Calculated properties

With r2SCAN+rVV10, we obtain for the etch step (*O)SiF3 + CF3(g) → *O• + SiF3(CF3)(g) (CF3• breaking the last Si-O back bond, from the Si side; once the site has reacted with 2 HF) on a-SiO2 with 4.1 F/nm² (four-coordinate silicon site, initial bond distances 1.56, 1.57 and 1.57 Å to fluorine and 1.60 Å to oxygen, 1.45 nm² cell) (remark: one patch of a glass that a learned potential made; one site of one small amorphous model; the surface is metastable, as it has a lower form) a zero-point correction to the activation barrier (from the adsorbed state) of -0.01 eV, a zero-point correction to the transition-state energy (relative to the separated reactants) of 0.02 eV and a zero-point correction to the adsorption energy before reaction of 0.02 eV.
With harmonic transition-state theory on r2SCAN+rVV10//rev-vdW-DF2, we obtain for the reaction Al(CH2CHCH2)(N(CH3)2)* → Al(N(CH3)2)* + CH2CHCH2* on Al-terminated NiAl(100) (remark: the same calculation in rev-vdW-DF2 missed its lab check on barriers) a log10 of the forward rate constant in s⁻¹ (200 °C) of 3.4, a log10 of the forward rate constant in s⁻¹ (300 °C) of 5.1, a log10 of the forward rate constant in s⁻¹ (400 °C) of 6.2 and a log10 of the backward rate constant in s⁻¹ (300 °C, per site at unit coverages) of 1.3.
With B3LYP-D4/C-PCM, we obtain for the reaction intermediate for Si–O bond cleavage by OH⁻ in the SiO2 cluster model Si(OH)2F-OSiH3 in aqueous solution (4 further explicit waters, etchant at 1 mol/L, associative path; at this point: adduct) a Si-O distance (bond to the leaving group) of 1.756 Å.
With rev-vdW-DF2, we obtain for H in place of one Ti atom 4.5 Å below the Ti(0001) surface (H sits at the side of the vacancy, whose formation is included) (remark: magnetic, but relaxed without spin) a height of H above the clean surface's top atoms of -3.39 Å, a displacement of H from the lattice site of 2.09 Å, a distance from H to the nearest Ti of 1.96 Å, a Bader charge of H of -0.69 e and a largest displacement of a host atom of 0.22 Å.
Calculations on Ge3N4 [P63/m] (β-Si3N4-type structure, in tension along [0001], other stresses relaxed) with DFT-r2SCAN yield a stiffness of the softest long-wavelength acoustic wave (at 17.5% tensile strain) of 27.0 GPa.
With DFT-r2SCAN, we obtain for interstitial hydrogen in amorphous indium gallium oxide (In:Ga = 1:2) (simulation cell of 180 atoms, sample ID 8, Fermi level at the conduction band bottom, energies vs. ½H2) (remark: a learned potential made the glass; the activation energy is too high, to judge by measurements) a lowest formation energy plus long-range migration barrier (charge +1) of 0.37 eV.
Calculations on the Si_2Ge≡Ge• dangling bond with added F, near the SiO2/relaxed Si0.5Ge0.5(001) interface (located in Si0.5Ge0.5, interface 2 at a distance of 0.6 Å) with DFT-r2SCAN (remark: one site in one model; the site was built around H, so may be tight; a lower structure may be missing; not checked against measurements) yield a binding energy (positive if bound) relative to a free F atom (charge 0 before and after) of 4.74 eV, a binding energy (positive if bound) relative to a free F atom (Fermi level at the VBM of Si0.5Ge0.5) of 4.74 eV, a binding energy (positive if bound) relative to a free F atom (Fermi level at mid-gap of Si0.5Ge0.5) of 4.70 eV and a binding energy (positive if bound) relative to a free F atom (Fermi level at the CBM of Si0.5Ge0.5) of 4.41 eV.
With DFT-HSE06, we obtain for a Mg_{Hf}-Ti_{Hf} pair in HfZrO4 [Pc] (polar orthorhombic phase, Hf and Zr in alternate (001) planes, charge -1, spin 1/2, about C1 symmetry, nucleus: O with 1 Ti at 1.78 Å, 1 Zr at 2.22 Å and 1 Mg at 2.34 Å, 2.71 Å from the atom with the most spin) (remark: this charge is never the stable one) an isotropic ¹⁷O hyperfine coupling a of -5.12 MHz, an axial ¹⁷O hyperfine coupling b (A∥ = a + 2b) of -4.33 MHz, a quadrupole coupling eQVzz/h of ¹⁷O of -0.92 MHz, a field-gradient asymmetry η of 0.81, a net spin on the atom (in its Voronoi cell) of 0.023 electrons and a net s spin on the atom (in its PAW sphere) of 0.001 electrons.
With r2SCAN molecular dynamics, we obtain for a primary knock-on tungsten atom in WSe2 (2H, atom with 6 Se neighbours, 150-atom supercell, 0 K, lattice constants from r2SCAN+rVV10, PKA direction ≈3° from [-1010], 38° from the direction to a bonded neighbour, path passing 1.6 Å from the W atom 2.9 Å along it) a farthest excursion of the struck atom (after a recoil of 6.91 eV) of 0.84 Å, a farthest excursion of the struck atom (after a recoil of 11.9 eV) of 1.19 Å, a farthest excursion of the struck atom (after a recoil of 17.2 eV) of 1.43 Å, a farthest excursion of the struck atom (after a recoil of 20.6 eV) of 1.55 Å, a farthest excursion of the struck atom (after a recoil of 24.8 eV) of 1.71 Å and a farthest excursion of the struck atom (after a recoil of 29.7 eV) of 2.71 Å.
Calculations on HF-induced cleavage of the Si-C bond of SiF3-CH2NH2 in water (cluster model of an as-deposited or plasma-treated low-k film) (3 extra explicit H2O, [etchant] = 1 M, associative pathway) with ωB97M-V/C-PCM//B3LYP-D4 (remark: this method missed its lab check) yield a Gibbs energy barrier at 25 °C (largest rise from the reactants or any minimum reached first, even off the path) of 117.8 kJ/mol and a log10 of the Eyring rate per bond in s⁻¹ (25 °C, 1 mol/L of etchant) of -7.8.
With B2GP-PLYP-D3(BJ)//ωB97X-D3(BJ), we obtain for the gas-phase dissociative electron attachment e⁻ + GaMe3(thf) → GaMe3⁻ + THF (thf: tetrahydrofuran) (remark: not checked against measurements) a thermochemical threshold energy at 0 K of 0.86 eV.
Calculations on the reaction Zr-O + H2S → Zr-SH + H-O of one molecule with one Zr-O bond in non-crystalline ZrO2 (one site picked for a low TS, d(Zr–O) = 2.23 Å, CN(attacked Zr) = 6 O, CN(leaving O) = 4 Zr, ∠Zr–O–Zr = 96°, 100°, 121° to the bond) with PBE0-D3(BJ) on r2SCAN+rVV10 geometries (remark: a learned potential made the glass; the attacked bond doesn't fully break) yield a theoretical gap of the cell at Γ (at the transition state) of 5.50 eV and a theoretical gap of the cell at Γ (in the product) of 5.43 eV.
With rev-vdW-DF2, we obtain for BH3* + F* -> BH2* + HF* on Pt (111) (remark: not checked against measurements) a reaction energy (each species adsorbed separately) of -0.64 eV.
Calculations on a rutile-type TiO2–GeO2 superlattice with (101) interfaces (1:3 cation layers per repeat, no external stress) with DFT-PBEsol (remark: not checked against measurements) yield an energy relative to 0.25 rutile TiO2 + 0.75 rutile GeO2 of 64.0 meV per formula unit.
With HSE06 ΔSCF on r2SCAN+rVV10 geometries, we obtain for a C atom (in C4H10AlO; bonded to 3 H and C; one of 2 alike) of the adsorbed product of the step Ge-H* + AlMe2(OiPr) → Ge-AlMe(OiPr)* + CH4 on H–Ge(100)(2×1) with one Ge–H bond per dimer atom (adsorbed at an areal density of 0.78/nm²) (remark: its lab check passed, but had no case like this; the product may have lower forms) a core-level C 1s binding energy (from the vacuum level of the adsorbate-free surface, calibrated to one measured line) of 289.31 eV.
With r2SCAN ΔSCF on r2SCAN+rVV10 geometries, we obtain for an O atom (bonded to N of the surface) of reacted O3 (split into O (on N) and O2 (on Si)) on a-Si3N4 terminated by F (4.3 nm⁻²) and NH (4.3 nm⁻²) (adsorbed at an areal density of 0.86/nm²) (remark: not checked against measurements; one small patch, and a learned potential made the glass; the surface is metastable, as it has a lower form; other products may be lower; less sure, as electrons probably drifted into a level that the hole pulls down) a core-level O 1s binding-energy shift (relative to O bonded to O in gaseous O3) of -4.10 eV and a final-state (screening) part of the O 1s shift (relative to O bonded to O in gaseous O3) of -2.51 eV.
Calculations on surface reaction SiH3N(CH3)2* → N(CH3)2* + SiH3* over Si-terminated tetragonal WSi2(112) pre-covered by 6.4 Br atoms per square nanometre (1.24 nm² of surface per periodic cell) with harmonic transition-state theory on optB88-vdW//rev-vdW-DF2 (remark: the same calculation in rev-vdW-DF2 missed its lab check on clean surfaces' barriers; the surface itself rearranges; the layer has a lower arrangement that the search missed; may be too fast, as any rise to the separated fragments isn't counted) yield a log10 of the forward rate constant in s⁻¹ (200 °C) of -11.6, a log10 of the forward rate constant in s⁻¹ (300 °C) of -7.9 and a log10 of the forward rate constant in s⁻¹ (400 °C) of -5.2.
With PBEsol ΔSCF on r2SCAN+rVV10 geometries, we obtain for a Si atom (bonded to 3 O of the surface) of reacted SiCl2 (split into Si (on O) and 2 × Cl (on Al)) on clean α-Al2O3(0001) (adsorbed at an areal density of 0.73/nm²) (remark: its lab check passed, but had no case like this; other products may be lower) a core-level Si 2p3/2 binding energy (from the vacuum level of the adsorbate-free surface, calibrated to one measured line) of 106.36 eV.
Calculations on a P_{Si}-Vac_{Zr} pair in zircon (ZrSiO4) (defect charge -1, C1 point symmetry) with DFT-r2SCAN yield a mean distance from P to 2 O neighbours (for the defect's P) of 1.506 Å, a bond length O-O (at the defect) of 1.484 Å and a net spin moment of 0 μB.
Calculations on an M-phase (P21/c) ZrO2 (-111) film with 6 layers of metal ions and vacuum on both sides (without passivation, 1 Sn_Zr per 44 Å² cell, dopants in the slab's central layers) with r2SCAN+rVV10 (remark: not checked against measurements) yield a solution energy (taking up rutile SnO2 and giving off monoclinic ZrO2) of 0.534 eV per Sn and a magnitude of the change on doping in the vacuum-level step of 0.01 eV.
Calculations on the breaking of the Y-O bond in a cluster model of Y2O3, YCl2(H2O)-OY(OH)2(H2O), on reaction with H3PO4 in the aqueous phase (3 additional explicit H₂O, etchant at 1 mol L⁻¹, path starting with binding of the new group at the metal center) with ωB97M-V/SMD//B3LYP-D4 (remark: this method missed its lab check; includes the metal's uptake of water; the metal may hold too few waters; forms with a further bridge, which can be much lower, were left out) yield a Gibbs energy of the second transition state relative to the separated reactants (Y-O forms, 25 °C) of -176.2 kJ/mol, a Gibbs energy of the second intermediate relative to the separated reactants (with the bond whole and a new group other than water on the metal, 25 °C) of -197.2 kJ/mol and a Gibbs energy of the third transition state relative to the separated reactants (H transfer, 25 °C) of -150.2 kJ/mol.
Calculations on a wurtzite Al0.75Sc0.25N(0001) capacitor with short-circuited V(110) electrodes (8 ML (cation planes), zigzag-chain ordering of the minority cation, bcc V coherently strained to the film, one domain) with RPBE on r2SCAN+rVV10 geometries (remark: the same calculation in HSE06 missed its lab check; the electrode is strained by up to 5.3%; an interface reacted) yield an electron barrier (interface that the polarization points away from) of 1.03 eV, an electron barrier (interface that the polarization points toward) of 1.57 eV, a hole barrier (interface that the polarization points away from) of 2.75 eV and a hole barrier (interface that the polarization points toward) of 2.22 eV.
Calculations on polar orthorhombic (Pca21) HfO2 with Sc on 12.5% of the cation sites and compensating vacancies on 3.12% of the O sites ((111) film at +2% biaxial strain, one quasi-random Hf28Sc4O62 cell, uniform polarization reversal through the tetragonal structure) with r2SCAN+rVV10 (remark: not checked against measurements; the tetragonal structure is distorted) yield a switching barrier of 41.1 meV per formula unit, an energy of the reversed state relative to the start, with the dopants left in place of 15.2 meV per formula unit, a spontaneous polarization (half the charge switched along c) of 41.8 μC/cm² and a spontaneous polarization (normal to the film) of 23.7 μC/cm².
Calculations on a Cl atom (in Cl2Si; bonded to Si, and to Hf of the surface) of the adsorbed product of the step SiCl3* → SiCl2* + Cl* (earlier: Si2Cl6 dissociates at its bond to SiCl3; SiCl3 = trichlorosilyl) on clean (-111) face of HfO2 in the monoclinic phase (adsorbed at an areal density of 0.76/nm²) with r2SCAN on r2SCAN+rVV10 geometries (remark: the product may have lower forms) yield a Bader charge of Cl (ground state) of -0.75 e, a Bader charge of Cl (with the core hole, counting its charge) of -0.01 e and an adsorbate's gain of Bader electrons with the core hole (which overstates the charge transfer) of 0.19.
With PBEsol + Landauer transport, we obtain for the Al(111)/CoSi(001) (fcc/B20) heterointerface (layers listed bottom to top, 15:5 commensurate supercell, up to 3% strain, close-packed directions misaligned by 3° between successive crystals) (remark: the same calculation in r2SCAN missed its lab check on sharp joins of pure metals; an idealized interface; sensitive to the cell, as the crystal has few channels) a specific resistance of 16.8 fΩ m², a mean electron reflection probability (incident from the lower Al) of 97.2 %, a mean electron reflection probability (incident from the upper CoSi) of 48.4 % and a Landauer conductance per area of 0.04320 ×10¹⁵ S/m².
With LC-ωPBE-D3(BJ)/SMD//B3LYP-D4, we obtain for the aqueous oxidation of the Si-H bond of Si(OSiH3)(SiH3)2-H (a cluster model of silicon's native oxide) by peracetic acid with HF (single-step oxidation, alternative to the lowest path found, 3 added explicit waters, 1 M preassembled etchant) (remark: this method missed its lab check) a Gibbs energy barrier at 25 °C (largest rise from the reactants or any minimum reached first) of 167.9 kJ/mol.
With G0W0@ωB97X-D3(BJ)//ωB97X-D3(BJ), we obtain for gaseous TaF5(PMe3) (name: pentafluoro(trimethylphosphine)tantalum) (remark: not checked against measurements) a binding energy of occupied level 1 (counted from the highest, with levels of like energy grouped) of 10.6 eV, a binding energy of occupied level 2 (counted from the highest, with levels of like energy grouped) of 13.0 eV, a binding energy of occupied level 3 (counted from the highest, with levels of like energy grouped) of 13.8 eV, a binding energy of occupied level 4 (counted from the highest, with levels of like energy grouped) of 14.3 eV, a binding energy of occupied level 5 (counted from the highest, with levels of like energy grouped) of 14.7 eV and a binding energy of occupied level 6 (counted from the highest, with levels of like energy grouped) of 14.9 eV.
With r2SCAN molecular dynamics, we obtain for the recoil ejection of H from the surface of Si(111), with one H on each top Si atom, then modified (added HF: 5.2 per nm²) (kick along the outward normal to the H atom, which has 1 H-Si bond to the surface and lies 1.44 Å below the highest atom, 1.15 nm² cell at 0 K, one trajectory after a recoil of 4.168 eV) a rise of the H (at 68.38 fs) of 3.52 Å.
With HSE06 on r2SCAN geometries, we obtain for an O atom (bonded to 3 In and 1 Ga at 1.90 to 2.46 Å) in amorphous 10:1:1 indium-gallium-zinc oxide (non-defective cell, melt-quench realization 7) (remark: such values missed their lab check; a learned potential made the glass) a quadrupole coupling C_Q of ¹⁷O of 3.25 MHz.
With r2SCAN on r2SCAN+rVV10 geometries, we obtain for intact adsorbed pyridine on clean InP(110) surface (adsorbed at an areal density of 0.68/nm²) a shift of the vacuum level by the adsorbate (relative to the adsorbate-free surface) of -0.92 eV.
With B3LYP-D4/C-PCM, we obtain for the aqueous cleavage of the Si-O bond of the silicon oxynitride cluster model Si(NH2)2(OH)-OSiH3 by HF with H3PO4 (3 more waters included explicitly, 1 mol dm⁻³ etchant with its components already associated, proceeds associatively) (remark: this method missed its lab check; probably overstates the barrier, as another protonated group would leave first) a Gibbs energy rise at 25 °C (between the two points that set ωB97M-V's barrier) of 63.1 kJ/mol.
Calculations on one H2O molecule in non-crystalline MgSiO3 with transition-state theory on r2SCAN on r2SCAN+rVV10 geometries (remark: not checked against measurements; a learned potential made the glass; may hold only below about 10^-10 Pa; for the intact gas, which may also react with the glass; uncertain by an order of magnitude or more; a real film may be far more permeable; in some cells a lower path may be missing, or one of the path's saddles is unconfirmed, so the barrier may be too low, or the gas reacts beyond the saddle, or the top is approximate, as no saddle converged) yield a log10 of the permeability in mol/(m s Pa) (dilute gas, 25 °C, median over 5 cells) of -41.8.